Zr-doped layered hexagonal Al0.75Sc0.25N with charge-compensating cation vacancies (Zr on 6.25%, vacancies on 2.08% of cation sites), layers held flat, clamped to the wurtzite phase's (0001) plane at +1% biaxial strain, one quasi-random Al32Sc12Zr3N48 cell
functional: r²SCAN+rVV10
remark: not checked against measurements
energy relative to the wurtzite film: 148.9 meV per formula unit

layered hexagonal (held flat) AlN with Mg on 16.7% of the cation sites and Ti on 16.7% of the cation sites, clamped to the wurtzite phase's (0001) plane at +2% biaxial strain, one quasi-random Al32Mg8Ti8N48 cell
functional: r²SCAN
remark: not checked against measurements
energy relative to the wurtzite film: 133.8 meV per formula unit

layered hexagonal (held flat) GaN with Zn on 16.7% of the cation sites and Ti on 16.7% of the cation sites, clamped to the wurtzite phase's (0001) plane at 0% biaxial strain, one quasi-random Ga32Zn8Ti8N48 cell
functional: r²SCAN+rVV10
remark: not checked against measurements
energy relative to the wurtzite film: 409.0 meV per formula unit

layered hexagonal (held flat) GaN with Mg on 8.33% of the cation sites and Zr on 8.33% of the cation sites, clamped to the wurtzite phase's (0001) plane at -2% biaxial strain, one quasi-random Ga40Mg4Zr4N48 cell
functional: LDA
remark: not checked against measurements
energy relative to the wurtzite film: 543.5 meV per formula unit